DFT results

| Crystal | Symmetry | Method | Specific surface energy [J/m2] |
|---|---|---|---|
| CsCuZrSe₃ (010) surface | Cmcm | r2SCAN | 0.26 |